MoS₂, two-dimensional structure, +1% uniaxial strain along a shortest lattice vector by PBE => electron affinity 4.34 eV
c-BN, at 4.5 GPa by PBE => static dielectric constant 6.9 [experimental value: BN (cubic, F-43m) at ambient pressure: static permittivity 7]